DFT (PBEsol) gives monoclinic Sn4S5Te2Se (Cm, #8) (remark: doubtful: it includes the strain energy of another functional's geometry) an energy of mixing ΔE_mix (reference states: Sn4S5Se3 and Sn4S5Te3, both in space group R3m) of -0.455 meV per atom.